DFT results

Pt6LiPd3 [Pm] | DFT (LDA) (remark: doubtful: it includes the strain energy of another functional's geometry) | ΔH_mix relative to Pt3Pd2 (R-3m) and Pt3Li2 (R-3m) -23.76 meV atom⁻¹